First-principles data

aqueous cleavage of the Hf-O bond of Hf(OH)3-OZr(OH)3 (a cluster model of doped or mixed HfO2) by HF with H3O⁺, +3 explicit H2O, 1 M etchant in already associated form, alternative to the lowest route found, entering ligand binds the metal first
functional: LC-ωPBE-D3(BJ)/SMD//B3LYP-D4
remark: this method missed its lab check; the metal has fewer neighbors than in many solids, so may react far more easily than its film; the metal may hold too few waters; ωB97M-V's barriers on metals are below measured ones; forms with a further bridge, which can be much lower, were left out
effective activation Gibbs energy at 25 °C (maximum rise above the lowest preceding minimum, reactants included): 77.0 kJ/mol

aqueous oxidation of the Si-Si bond of Si(BH3⁻)(SiH3)(OH)-SiH3 (a cluster model of silicon with boron) by HO2⁻, 3 extra explicit H2O, [etchant] = 1 M, one-step oxidation, not the lowest path found
functional: DLPNO-CCSD(T)/CBS//B3LYP-D4 plus ωB97M-V/SMD solvation
remark: this method missed its lab check; continuum solvation is poor at so high a charge
effective activation Gibbs energy at 25 °C (maximum rise above the lowest preceding minimum, reactants included): 56.4 kJ/mol

the aqueous cleavage of the Si-N bond of Si(NHSiH3)2(OH)-NHSiH3 (a cluster model of silicon nitride) by H2SO4, 3 further explicit waters, etchant at 1 mol/L, its parts already together, associative path
functional: PBE0-D3(BJ)/SMD//B3LYP-D4
remark: this method missed its lab check; ωB97M-V's Si-N barriers are far below those from measured etch rates
effective activation Gibbs energy at 25 °C (maximum rise above the lowest preceding minimum, reactants included): 27.6 kJ/mol
log10(k_Eyring/s⁻¹) per bond at 25 °C with 1 mol/L pre-associated etchant: 8.0

the aqueous cleavage of the Ga-P bond of Ga(OH)2(H2O)-PH2 (a cluster model of GaP) by acid hydrolysis with H3O⁺, 6 further explicit waters, etchant at 1 mol/L, hydrolysis
functional: ωB97M-V/SMD//B3LYP-D4
remark: this method missed its lab check; the metal has fewer neighbors than in many solids, so may react far more easily than its film; the metal may hold too few waters; ωB97M-V's barriers on metals are below measured ones
effective activation Gibbs energy at 25 °C (maximum rise above the lowest preceding minimum, reactants included): 71.8 kJ/mol
log10 k (Eyring, per bond, k in s⁻¹, 25 °C, 1 M etchant): 0.2

the aqueous cleavage of the Hf-N bond of Hf(OH)3-NH2 (a cluster model of the oxidised surface of a nitride of Hf) by H2O2 (keeping its O-O bond), 3 further explicit waters, etchant at 1 mol/L, a path on which the metal first binds the new group
functional: ωB97M-V/C-PCM//B3LYP-D4
remark: this method missed its lab check; the metal has fewer neighbors than in many solids, so may react far more easily than its film; the metal may hold too few waters; ωB97M-V's barriers on metals are below measured ones
effective activation Gibbs energy at 25 °C (maximum rise above the lowest preceding minimum, reactants included): 56.3 kJ/mol
log10 k (Eyring, per bond, k in s⁻¹, 25 °C, 1 M etchant): 2.9

oxidative attack of aqueous HO2⁻ on the Ge–H bond of GeH3-H, extra explicit H2O: 3, etchant: 1 mol/L, mechanism: one-step oxidation
functional: PBE0-D3(BJ)/SMD//B3LYP-D4
remark: this method missed its lab check; ωB97M-V's barriers for Ge and SiGe are far above those from measured etch rates
effective activation Gibbs energy at 25 °C (maximum rise above the lowest preceding minimum, reactants included): 115.1 kJ/mol
log10 k (Eyring, per bond, k in s⁻¹, 25 °C, 1 M etchant): -7.4

the aqueous cleavage of the Si-Si bond of Si(OH)3-SiH3 (a cluster model of silicon) by HF, 3 further explicit waters, etchant at 1 mol/L, associative path
functional: ωB97M-V/C-PCM//B3LYP-D4
remark: this method missed its lab check
effective activation Gibbs energy at 25 °C (maximum rise above the lowest preceding minimum, reactants included): 79.7 kJ/mol
log10 k (Eyring, per bond, k in s⁻¹, 25 °C, 1 M etchant): -1.2

cleavage of the Si–O bond by aqueous OH⁻ in the SiF3-OSi(OH)F2 cluster model of SiO2, with 3 extra explicit water molecules and 1 M etchant, via an associative route
functional: LC-ωPBE-D3(BJ)/SMD//B3LYP-D4
remark: this method missed its lab check
effective activation Gibbs energy at 25 °C (maximum rise above the lowest preceding minimum, reactants included): 59.0 kJ/mol
log10 k (Eyring, per bond, k in s⁻¹, 25 °C, 1 M etchant): 2.5

HF attack in water that cleaves the Si–O bond of SiF3-OAs(OH)2 (a molecular model of arsenic-doped oxide), with 3 extra explicit water molecules and 1 M etchant, via an associative route
functional: PBE0-D3(BJ)/SMD//B3LYP-D4
remark: this method missed its lab check
effective activation Gibbs energy at 25 °C (maximum rise above the lowest preceding minimum, reactants included): 42.0 kJ/mol
log10 k (Eyring, per bond, k in s⁻¹, 25 °C, 1 M etchant): 5.4

aqueous cleavage of the Si-O bond of SiH2(OH)-OSiH3 (a cluster model of hydrogen silsesquioxane) by acid hydrolysis with H3O⁺, with 3 extra explicit water molecules and 1 M etchant, via an associative route
functional: ωB97M-V/C-PCM//B3LYP-D4
remark: this method missed its lab check; probably too high, as the hydronium must stay beside the bond
effective activation Gibbs energy at 25 °C (maximum rise above the lowest preceding minimum, reactants included): 77.6 kJ/mol
log10 k (Eyring, per bond, k in s⁻¹, 25 °C, 1 M etchant): -0.8

aqueous cleavage of the Si-Ge bond of Si(OSiH3)(GeH3)2-GeH3 (a cluster model of SiGe under its native oxide) by F⁻, associative alternative to the lowest reaction path identified, at 1 M etchant with 3 more explicit waters
functional: r2SCAN-D4/SMD//B3LYP-D4
remark: this method missed its lab check; rough, as a constrained structure stands in for a saddle; ωB97M-V's barriers for Ge and SiGe are far above those from measured etch rates
effective activation Gibbs energy at 25 °C (maximum rise above the lowest preceding minimum, reactants included): 64.9 kJ/mol

the aqueous cleavage of the V-O bond of VO(OH)2-OVO(OH)2 (a cluster model of V2O5) by acid hydrolysis with H3O⁺, 3 further explicit waters, etchant at 1 mol/L, hydrolysis
functional: ωB97M-V/C-PCM//B3LYP-D4
remark: this method missed its lab check; probably too high, as the hydronium must stay beside the bond; the metal has fewer neighbors than in many solids, so may react far more easily than its film; the metal may hold too few waters; ωB97M-V's barriers on metals are below measured ones; forms with a further bridge, which can be much lower, were left out
effective activation Gibbs energy at 25 °C (maximum rise above the lowest preceding minimum, reactants included): 83.7 kJ/mol
log10 k (Eyring, per bond, k in s⁻¹, 25 °C, 1 M etchant): -1.9

Si–N bond cleavage by aqueous HF2⁻ in the silicon nitride cluster model Si(NH2)2F-NHSiH3, 1 further explicit water, etchant at 1 mol/L, associative path
functional: PBE0-D3(BJ)/SMD//B3LYP-D4
remark: this method missed its lab check; probably overstates the barrier, as another protonated group would leave first; with so few waters the separated reactants lie too high, so the etchant seems too reactive; ωB97M-V's Si-N barriers are far below those from measured etch rates
effective activation Gibbs energy at 25 °C (maximum rise above the lowest preceding minimum, reactants included): 54.2 kJ/mol
log10 k (Eyring, per bond, k in s⁻¹, 25 °C, 1 M etchant): 3.3

Si-Br cleavage in SiH(SiH3)2-Br by F⁻ (halogen-etched Si cluster model, aqueous), with 3 extra explicit water molecules and 1 M etchant, via an associative route
functional: LC-ωPBE-D3(BJ)/SMD//B3LYP-D4
remark: this method missed its lab check; rough, as its top isn't a saddle
effective activation Gibbs energy at 25 °C (maximum rise above the lowest preceding minimum, reactants included): 34.9 kJ/mol
log10 k (Eyring, per bond, k in s⁻¹, 25 °C, 1 M etchant): 6.7

aqueous cleavage of the Zn-O bond of Zn(OH)(H2O)2-OZn(OH)(H2O)2 (a cluster model of an oxide of In, Ga, Zn or Sn, such as IGZO or ITO) by HF with H3O⁺, 3 additional explicit water molecules, 1 M preassociated etchant, incoming ligand binds to the metal first
functional: ωB97M-V/SMD//B3LYP-D4
remark: this method missed its lab check; the metal has fewer neighbors than in many solids, so may react far more easily than its film; the metal may hold too few waters; ωB97M-V's barriers on metals are below measured ones; forms with a further bridge, which can be much lower, were left out
effective activation Gibbs energy at 25 °C (maximum rise above the lowest preceding minimum, reactants included): 26.9 kJ/mol
log10(k_Eyring/s⁻¹) per bond at 25 °C with 1 mol/L pre-associated etchant: 8.1

oxidation of the Ge–Si bond in the SiGe cluster model GeH2(SiH3)-SiH3 by HO2⁻ in water, multistep oxidation pathway, [etchant] = 1 M, without additional explicit water
functional: ωB97M-V/SMD//B3LYP-D4
remark: this method missed its lab check; with so few waters the separated reactants lie too high, so the etchant seems too reactive; ωB97M-V's barriers for Ge and SiGe are far above those from measured etch rates
overall free-energy barrier ΔG‡ (25 °C, largest climb from the reactants or any earlier minimum, even an off-pathway one): 35.1 kJ/mol
log10 k (Eyring, per bond, k in s⁻¹, 25 °C, 1 M etchant): 6.6

Si(NHSiH3)2(NH2)-NH2 + H3O⁺ acid hydrolysis reaction in water (Si–N cleavage, silicon nitride cluster model), with 3 extra explicit water molecules and 1 M etchant, via an associative route
functional: PBE0-D3(BJ)/SMD//B3LYP-D4
remark: this method missed its lab check; the vibrations don't confirm a saddle; ωB97M-V's Si-N barriers are far below those from measured etch rates
effective activation Gibbs energy at 25 °C (maximum rise above the lowest preceding minimum, reactants included): 30.2 kJ/mol
log10 k (Eyring, per bond, k in s⁻¹, 25 °C, 1 M etchant): 7.5

the aqueous cleavage of the Si-N bond of Si(NHSiH3)2(OH)-NHSiH3 (a cluster model of silicon nitride) by F⁻, 3 further explicit waters, etchant at 1 mol/L, associative path
functional: ωB97M-V/C-PCM//B3LYP-D4
remark: this method missed its lab check; ωB97M-V's Si-N barriers are far below those from measured etch rates
effective activation Gibbs energy at 25 °C (maximum rise above the lowest preceding minimum, reactants included): 64.8 kJ/mol
log10 k (Eyring, per bond, k in s⁻¹, 25 °C, 1 M etchant): 1.4

the aqueous cleavage of the Ge-Ge bond of Ge(OH)3-GeH3 (a cluster model of germanium) by F⁻, 3 further explicit waters, etchant at 1 mol/L, associative path
functional: LC-ωPBE-D3(BJ)/SMD//B3LYP-D4
remark: this method missed its lab check; ωB97M-V's barriers for Ge and SiGe are far above those from measured etch rates
effective activation Gibbs energy at 25 °C (maximum rise above the lowest preceding minimum, reactants included): 146.9 kJ/mol
log10 k (Eyring, per bond, k in s⁻¹, 25 °C, 1 M etchant): -12.9

the aqueous cleavage of the Ge-Si bond of GeH(SiH3)F-SiH3 (a cluster model of SiGe) by HF2⁻, 3 further explicit waters, etchant at 1 mol/L, an alternative to the lowest path found, associative path
functional: PBE0-D3(BJ)/SMD//B3LYP-D4
remark: this method missed its lab check; ωB97M-V's barriers for Ge and SiGe are far above those from measured etch rates
effective activation Gibbs energy at 25 °C (maximum rise above the lowest preceding minimum, reactants included): 148.1 kJ/mol

Sc–O bond cleavage in Sc(OH)2(H2O)-OSc(OH)2(H2O) (a cluster model of Sc2O3) by H2O2 in aqueous solution with the reagent's O–O bond left intact, with 3 extra explicit water molecules and 1 M etchant, route where the new group first attaches to the metal
functional: ωB97M-V/C-PCM//B3LYP-D4
remark: this method missed its lab check; the metal has fewer neighbors than in many solids, so may react far more easily than its film; the metal may hold too few waters; ωB97M-V's barriers on metals are below measured ones; forms with a further bridge, which can be much lower, were left out
effective activation Gibbs energy at 25 °C (maximum rise above the lowest preceding minimum, reactants included): 45.1 kJ/mol
log10 k (Eyring, per bond, k in s⁻¹, 25 °C, 1 M etchant): 4.9

cleavage of the B–N bond by aqueous HF2⁻ in the B(OH)2-NHSiH3 cluster model of SiBN, with 3 extra explicit water molecules and 1 M etchant, via an associative route
functional: DLPNO-CCSD(T)/CBS//B3LYP-D4 plus ωB97M-V/SMD solvation
remark: this method missed its lab check
effective activation Gibbs energy at 25 °C (maximum rise above the lowest preceding minimum, reactants included): 72.9 kJ/mol
log10 k (Eyring, per bond, k in s⁻¹, 25 °C, 1 M etchant): 0.0

the aqueous cleavage of the Si-Cl bond of Si(OH)3-Cl by acid hydrolysis with H3O⁺, 3 further explicit waters, etchant at 1 mol/L, associative path
functional: LC-ωPBE-D3(BJ)/SMD//B3LYP-D4
remark: this method missed its lab check; probably too high, as the hydronium must stay beside the bond
effective activation Gibbs energy at 25 °C (maximum rise above the lowest preceding minimum, reactants included): 71.1 kJ/mol
log10 k (Eyring, per bond, k in s⁻¹, 25 °C, 1 M etchant): 0.3

the aqueous oxidation of the Si-Ge bond of Si(GeH3)2(OH)-GeH3 (a cluster model of SiGe) by HO2⁻, 3 further explicit waters, etchant at 1 mol/L, multistep oxidation
functional: ωB97M-V/SMD//B3LYP-D4
remark: this method missed its lab check; ωB97M-V's barriers for Ge and SiGe are far above those from measured etch rates
effective activation Gibbs energy at 25 °C (maximum rise above the lowest preceding minimum, reactants included): 36.9 kJ/mol
log10 k (Eyring, per bond, k in s⁻¹, 25 °C, 1 M etchant): 6.3
log_10 of the per-bond second-order Eyring rate constant (M⁻¹ s⁻¹) at 25 °C in the dilute limit: 9.0

H3PO4-mediated Si–N bond cleavage in the Si(OH)3-NHSiF3 cluster model of SiN_x in water, with 3 extra explicit water molecules and 1 M etchant, via an associative route
functional: ωB97M-V/SMD//B3LYP-D4
remark: this method missed its lab check; ωB97M-V's Si-N barriers are far below those from measured etch rates
effective activation Gibbs energy at 25 °C (maximum rise above the lowest preceding minimum, reactants included): 69.7 kJ/mol
log10 k (Eyring, per bond, k in s⁻¹, 25 °C, 1 M etchant): 0.6
log_10 of the per-bond second-order Eyring rate constant (M⁻¹ s⁻¹) at 25 °C in the dilute limit: 0.6

HF-mediated Si–N bond cleavage in the Si(NHSiH3)2(NH2)-NHSiH3 cluster model of SiN_x in water, with 3 extra explicit water molecules and 1 M etchant, via an associative route
functional: ωB97M-V/C-PCM//B3LYP-D4
remark: this method missed its lab check; probably overstates the barrier, as another protonated group would leave first; ωB97M-V's Si-N barriers are far below those from measured etch rates
effective activation Gibbs energy at 25 °C (maximum rise above the lowest preceding minimum, reactants included): 68.8 kJ/mol
log10 k (Eyring, per bond, k in s⁻¹, 25 °C, 1 M etchant): 0.7

HCl-mediated Si–N bond cleavage in the Si(OH)3-NH2 cluster model of SiN_x in water, 3 extra explicit H2O, [preassociated etchant] = 1 M, associative mechanism
functional: DLPNO-CCSD(T)/CBS//B3LYP-D4 plus ωB97M-V/SMD solvation
remark: this method missed its lab check; ωB97M-V's Si-N barriers are far below those from measured etch rates
effective activation Gibbs energy at 25 °C (maximum rise above the lowest preceding minimum, reactants included): 44.8 kJ/mol
log10(k_Eyring/s⁻¹) per bond at 25 °C with 1 mol/L pre-associated etchant: 4.9

the aqueous cleavage of the Sn-O bond of Sn(OH)3-OSn(OH)3 (a cluster model of SnO2) by OH⁻, no further explicit waters, etchant at 1 mol/L, hydrolysis
functional: LC-ωPBE-D3(BJ)/SMD//B3LYP-D4
remark: this method missed its lab check; the metal has fewer neighbors than in many solids, so may react far more easily than its film; the metal may hold too few waters; with so few waters the separated reactants lie too high, so the etchant seems too reactive; ωB97M-V's barriers on metals are below measured ones; forms with a further bridge, which can be much lower, were left out
effective activation Gibbs energy at 25 °C (maximum rise above the lowest preceding minimum, reactants included): 101.1 kJ/mol
log10 k (Eyring, per bond, k in s⁻¹, 25 °C, 1 M etchant): -4.9

HF-mediated Si–N bond cleavage in the Si(NH2)2F-NHSiH3 cluster model of SiN_x in water, 1 further explicit water, etchant at 1 mol/L, an alternative to the lowest path found, associative path
functional: LC-ωPBE-D3(BJ)/SMD//B3LYP-D4
remark: this method missed its lab check; ωB97M-V's Si-N barriers are far below those from measured etch rates
effective activation Gibbs energy at 25 °C (maximum rise above the lowest preceding minimum, reactants included): 95.4 kJ/mol

Si-O scission by HF(aq) + H3O⁺(aq) in Si(OH)3-OZr(OH)3 (Zr silicate cluster), 3 extra explicit H2O, [preassociated etchant] = 1 M, associative mechanism
functional: r2SCAN-D4/SMD//B3LYP-D4
remark: this method missed its lab check; the metal has fewer neighbors than in many solids, so may react far more easily than its film; the metal may hold too few waters; forms with a further bridge, which can be much lower, were left out
effective activation Gibbs energy at 25 °C (maximum rise above the lowest preceding minimum, reactants included): 44.9 kJ/mol
log10(k_Eyring/s⁻¹) per bond at 25 °C with 1 mol/L pre-associated etchant: 4.9

hydrolytic Si–Ge cleavage facilitated by aqueous ethylenediamine in a SiH2(GeH3)-GeH3 cluster representing SiGe, with 3 extra explicit water molecules and 1 M etchant, via an associative route
functional: r2SCAN-D4/SMD//B3LYP-D4
remark: this method missed its lab check; ωB97M-V's barriers for Ge and SiGe are far above those from measured etch rates
effective activation Gibbs energy at 25 °C (maximum rise above the lowest preceding minimum, reactants included): 66.2 kJ/mol
log10 k (Eyring, per bond, k in s⁻¹, 25 °C, 1 M etchant): 1.2

Si–Si bond breaking by HCl attack on Si(SiH3)F2-SiH3 in water (cluster model for Si), 3 extra explicit H2O, [preassociated etchant] = 1 M, associative mechanism
functional: PBE0-D3(BJ)/SMD//B3LYP-D4
remark: this method missed its lab check
effective activation Gibbs energy at 25 °C (maximum rise above the lowest preceding minimum, reactants included): 119.8 kJ/mol
log10(k_Eyring/s⁻¹) per bond at 25 °C with 1 mol/L pre-associated etchant: -8.2